Ti₂NbBi (space group #131), wavelength: 633, thickness: 10 by PBEsol -> yellowness (b*) 0.0, chroma C* 3, total solar absorptance of a smooth, flat surface 41 %, daylight transmittance at a film thickness of 10 nm 22 %, width of the energy window where the principal components of Re ε differ in sign 0.00 eV, reflectance contrast between polarisations at 633 nm 7 points
Hf2VIr3 (space group R-3m), (01-12) surface by r2SCAN -> work function 4.08 eV
Sc2Cu5Ga3 (space group Cmc21), (100) surface by r2SCAN -> specific surface energy 1.47 J m⁻²
vacancy-ordered double perovskite Rb2SnCl6 (space group Fm-3m) by r2SCAN -> volumetric mass density 3.16 g cm⁻³, energy relative to competing phases -143 meV per atom, atomisation energy per atom 3.15 eV per atom
Na₂BaSi₂O₆ (space group #4) by r2SCAN -> phonon thermal conductivity κph in the direction where it is highest, from the Boltzmann equation with r2SCAN at 300 K 2.17 W/m·K
Sr₂In₂SeS₄ (space group #164) by Boltzmann equation in r2SCAN+rVV10 -> wave-like tunneling fraction of the lattice thermal conductivity at 300 K from the Boltzmann transport equation with r2SCAN 2.36 %, ratio of largest to smallest principal lattice thermal conductivity at 300 K from the phonon Boltzmann equation at the r²SCAN level 3.77, lattice thermal conductivity along the least conductive direction at 300 K (BTE, r2SCAN) 1.68 W/m·K, r2SCAN Boltzmann-equation mean phonon linewidth relative to frequency at 300 K 1.64 %, average κ_lat (r2SCAN+vdW, 300 K) 4.77 W/m·K
weberite-type Ba₂U₂O₇ (110) surface by r2SCAN (remark: may be polar) -> specific surface energy 0.91 J m⁻²
In₆TeO₁₂ (space group #148) by r2SCAN -> V/N 12.3 Å³/atom